{"formula": "Cs2TlCu2Cl6", "sg": "C2/m", "xc": "r2SCAN+U+rVV10", "imaginary part of the dielectric constant due to interband transitions at 0.5 eV": 0.01, "imaginary part of the dielectric constant due to interband transitions at 0.75 eV": 1.4, "imaginary part of the dielectric constant due to interband transitions at 1 eV": 3.6, "imaginary part of the dielectric constant due to interband transitions at 1.25 eV": 3.7, "imaginary part of the dielectric constant due to interband transitions at 1.5 eV": 1.4, "imaginary part of the dielectric constant due to interband transitions at 2 eV": 1.2}
{"formula": "RuRh6Ga", "sg": "P4/mmm", "xc": "r²SCAN", "shortest Rh–Rh bond length [Å]": 2.66, "Ru–Rh nearest-neighbor distance [Å]": 2.66, "Rh–Ga nearest-neighbor distance [Å]": 2.68}